First-principles data

At the PBEsol level, MgO (Fm-3m) (in tension along [110], other stresses relaxed) (remark: past the first instability in r2SCAN) shows a true stress σ at a tensile strain of 32.5% of 32.0 GPa and a true stress σ at a tensile strain of 35% of 31.5 GPa. According to PBE0-D3(BJ)//ωB97X-D3(BJ), gaseous TiCl2Br⁻ (triplet, anion of: bromodichlorotitanium) (remark: the singlet is spin-contaminated, so the true gap is probably about twice this) has an E(singlet) − E(triplet) of 0.30 eV. According to CCSD(T)//ωB97X-D3(BJ), the gas-phase dissociative electron attachment e⁻ + Se(NMe2) → Se + NMe2⁻ (remark: not checked against measurements) has a reaction threshold energy from thermochemistry at 0 K of 1.93 eV. At the a collision-limit estimate on PBE0-D3(BJ) with Lindemann falloff level, the gas-phase reaction CH3C(O)CHO → CH3CO + HCO (remark: not checked against measurements) shows an upper bound on the rate constant as log10(k/s⁻¹), 300 °C, 100 Pa N$_2$ of -8.8. At the PBEsol (partly with r2SCAN force constants) + T-matrix and Boltzmann transport level, the $\mathrm{Be_{Si}}$ defect in zinc blende GeSi (ordered structure, -2 charge state, defect concentration 1×10²⁰ cm⁻³, electron-phonon scattering neglected) (remark: the same calculation in r2SCAN missed its lab check on dopants that give free carriers; the change in the bonds probably reaches beyond the atoms calculated; the real, disordered material conducts heat much less well) shows a lattice thermal conductivity at 300 K with a boundary scattering length of 20 nm of 8.68 W/m·K, a lattice thermal conductivity at 300 K with a boundary scattering length of 100 nm of 21.2 W/m·K and a lattice thermal conductivity at 300 K with a boundary scattering length of 1000 nm of 46.0 W/m·K. According to rev-vdW-DF2//r2SCAN+rVV10, the reaction Si-H* + aniline → Si-NHPh* + H2 on (2×1)-reconstructed Si(100) with each dimer capped by one OH and one H (OH groups all on the same side of the row) (slab cell with a surface area of 1.18 nm²) (remark: r2SCAN+rVV10 missed its lab check on barriers) has an activation barrier relative to the adsorbed state of 1.78 eV and a transition-state energy relative to the separated reactants of 1.02 eV. According to a mean-field microkinetic model on rev-vdW-DF2 (worse than guessing on published processes), thermal ALD of TiSi2 on Si-terminated C54-TiSi2(111) from TiBr4, then Si2H6 (doses: 10 Pa for 2 s then 100 Pa for 10 s, with 5 s purges) (remark: this model missed its lab check; some by-products' volatility is assumed; saturation is unsure, as dense layers rebuild the surface; self-limited growth) has a net Si atom uptake per ALD cycle at 400 °C of 0.71 atoms/nm² and a net Ti atom uptake per ALD cycle at 400 °C of 0.35 atoms/nm². According to PBEsol (partly with r2SCAN force constants) + T-matrix and Boltzmann transport, the $\mathrm{Pd_{C}}$ defect in diamond (C) (+1 charge state with 1 unpaired e⁻, excluding scattering by free carriers) (remark: the same calculation in r2SCAN missed its lab check on dopants that give free carriers; leaves out scattering by the defect's spin or reorientation; rough, as its spin state depends on the k-points) has a n$_{defect}$ for a 10% reduction in κ$_L$ at 300 K of 7.9e+17 cm^-3 and a n$_{defect}$ for a 50% reduction in κ$_L$ at 300 K of 1.2e+19 cm^-3. According to r2SCAN, an O atom (bonded to 1 In and 2 Ga; to 2 In and 2 Ga without the defect; 2.34 Å from the defect) at interstitial H (charge -1; as a hydroxyl; nearest metals Ga at 2.3 Å, Zn at 2.3 Å, In at 2.6 Å, Ga at 2.8 Å and Ga at 3.0 Å) in a-InGaZnO (In:Ga:Zn = 1:2:1) (remark: not checked against measurements; a learned potential made the glass; it may ionize in a larger cell; metals trap two of the electrons, and in HSE06 such forms are almost never as stable as charge +1; without the cell's charged background, about 0.2 eV higher per unit of positive charge; with the core hole its sign may differ) has a ΔE$_B$(O 1s, initial state) with respect to the pristine-film O average of -0.29 eV and an O 1s BE shift (initial state only, same atom, defective minus pristine) of -0.97 eV. According to DD-RSH-CAM, the $\mathrm{Cu_{Al}}$ defect in Al$_2$MgO$_4$ spinel (remark: the carriers may be the host's own; a charge may not be stable; this method missed its lab check) has a most positive stable charge of 2 e. At the LAK on r2SCAN geometries level, an O atom (neighbours Ga at 1.83 Å (which has 4 O), Ga at 1.87 Å (3 O), Zn at 2.04 Å (4 O); 3.02 Å from the defect) at an O vacancy (charge +1; the missing O was bonded to 3 Ga; nearest metals Ga at 1.9 Å, Ga at 2.3 Å, Zn at 2.8 Å, Ga at 3.0 Å and Zn at 3.4 Å) in amorphous Ga-Zn oxide (Ga:Zn = 1:1) (remark: not checked against measurements; a learned potential made the glass; this form is never the stable one in HSE06) shows a contact hyperfine parameter for O-17 of -83.0 MHz, an oxygen-17 principal hyperfine parameter A of smallest magnitude of -73.0 MHz, an intermediate-magnitude principal value of the ¹⁷O hyperfine tensor of -74.0 MHz and a ¹⁷O hyperfine coupling A$_{zz}$ (largest-magnitude principal value) of -103 MHz. At the r2SCAN level, monoclinic P21/c Hf$_{0.5}$Zr$_{0.5}$O$_2$ with 12.5% cation-site Nd doping and 3.12% of O sites vacant for charge compensation (fully relaxed, single Hf$_{14}$Zr$_{14}$Nd$_4$O$_{62}$ SQS) shows an ε$_r$^S (static, mean) of 19.4, a lowest eigenvalue of the clamped static dielectric tensor of 16.6, a second-largest principal static permittivity at constant strain of 20.0 and a largest principal static dielectric constant at fixed strain of 21.6. At the LAK + Boltzmann transport with a constant relaxation time level, AuCaSn (Imm2, #44) (r2SCAN-relaxed structure, a < b < c) (remark: the same calculation in r2SCAN missed its lab check on Hall coefficients for a constant mean free path; a component's sign depends on the scattering that is assumed; so anisotropic that a polycrystal's value can lie far from the mean) shows an ordinary Hall effect (OHE) coefficient in a weak a-axis magnetic field at 295 K (negative for electrons) of 4.10 ×10⁻¹⁰ m³/C, an ordinary R$_H$ at 295 K (H ∥ b, low-field limit, negative if electron-like) of 36.3 ×10⁻¹⁰ m³/C, a 295 K low-field ordinary Hall coefficient (B along c, electrons negative, holes positive) of 2.05 ×10⁻¹⁰ m³/C and an orientation-averaged normal Hall coefficient at 295 K (low field, negative for n-type conduction) of 14.2 ×10⁻¹⁰ m³/C. According to r2SCAN, Ru migration by the interstitial mechanism in Hf (P63/mmc) (remark: not checked against measurements; a lower path may be missing; activation energies built on it missed their lab check) has an E$_m$ along [001] of 0.24 eV and a migration barrier in all three dimensions of 0.32 eV. According to r2SCAN+rVV10//rev-vdW-DF2, the reaction Rh(CH3C(O)CHC(CH2)O)* → Rh* + CH3C(O)CHC(CH2)O* on Si-terminated MnP-type RhSi(011) (axes b < a < c) (remark: the same calculation in rev-vdW-DF2 missed its lab check) has a reaction barrier measured from the adsorbed reactant of 1.19 eV. At the HSE06-D3(BJ)//r2SCAN+rVV10 level, the reaction N-H* + Hf(NO3)4 → N-Hf(NO3)3* + HNO3 at a full inhibitor layer of acetylacetone (enol) (bound by Hacac + NH2* → C5H7O2* + NH3; 3.4 per nm²), less one molecule per cell, on a-Si$_3$N$_4$ with 4.3 NH$_2$/nm² and 4.3 NH/nm² (slab cell with a surface area of 1.16 nm²) (remark: not checked against measurements; its edge-sharing tetrahedra may be unusually reactive; one patch of a glass that a learned potential made; the slab has a lower form) shows an energy of the separated products relative to the separated reactants of 0.90 eV. At the one-shot HSE06 on r2SCAN+rVV10 orbitals and geometries level, an isolated slab with 6 metal-atom layers built from bulk ferroelectric Pca21 Hf$_{0.5}$Zr$_{0.5}$O$_2$ in the (100) orientation (polar axis along c, alternating Hf and Zr planes, 2 HF adsorbed per 26 Å² surface cell on each side) (remark: this method missed its lab check; sensitive to the arrangement of H; the k-mesh can miss a band edge) shows an IP (bulk VBM, P⁺ surface) of 8.25 eV and an ionisation energy I from bulk E$_v$ at the surface with negative bound charge of 8.43 eV. At the r2SCAN+rVV10 level, lone Ag adatom on a suspended h-BN sheet, one layer thick, with one SW defect (relaxed adsorption configuration, approached from below) (remark: the atom heals the defect) shows an Ag Bader charge of 0.01 e, a local magnetic moment on the Ag atom from Hirshfeld partitioning of 0.85 μB, a N↑ − N↓ of 1 μB and a minimum Ag–B separation of 2.74 Å. According to r2SCAN+rVV10//rev-vdW-DF2, CH$_2$CH(CH$_2$)O* → CH$_2$CH(CH)O* + H* on Ir(111) (remark: not checked against measurements) has a reaction energy with each species adsorbed separately of 0.43 eV. According to binary-encounter-Bethe (BEB) theory on Hartree-Fock orbitals with an ωB97M-V threshold, gaseous Ti(OMe)4 (name: tetramethoxotitanium) (remark: not checked against measurements; Hartree-Fock's electronic state may differ from DFT's) has a total electron-impact ionization cross section at 70 eV of 19.9 Å², a total electron-impact ionization cross section at 100 eV of 20.1 Å², a total electron-impact ionization cross section at 200 eV of 16.8 Å², a total electron-impact ionization cross section at 500 eV of 10.3 Å² and a total electron-impact ionization cross section at 1000 eV of 6.34 Å². At the r2SCAN+rVV10//rev-vdW-DF2 level, the conversion of Ni(CH$_3$CH(CH$_3$)NCHCNCH(CH$_3$)CH$_3$) to Ni plus CH$_3$CH(CH$_3$)NCHCNCH(CH$_3$)CH$_3$ (all adsorbed) on a NiSi$_2$(111) slab terminated by Si atoms (remark: this method puts whole depositions too far uphill) shows a reaction energy with each species adsorbed separately of -0.39 eV. According to r2SCAN, monoclinic (P21/c) Hf0.5Zr0.5O2 with Ni on 6.25% of the cation sites and compensating vacancies on 3.12% of the O sites (stress-free, one quasi-random Hf15Zr15Ni2O62 cell) (remark: not checked against measurements) has an E − E_Pca2_1 of -52.7 meV per formula unit. At the ωB97M-V//ωB97X-D3(BJ) level, gaseous CH2F (name: fluoromethyl radical) shows an adiabatic ionization potential of 8.95 eV and an AEA of 0.22 eV. At the RPBE//rev-vdW-DF2 level, CH$_2$C(C)C(C)CH* dissociation into CH$_2$CC* and CHCC* on Ru(10$\bar{1}$1) (remark: not checked against measurements) shows a reaction energy with each species adsorbed separately of -0.28 eV.